Ga₄TeSe₃ [P3m1], uniaxial strain ε = +1.2% along [112̄0] by PBE+D3(BJ) (remark: without LO-TO splitting) -> top zone-centre optical mode 300 cm-1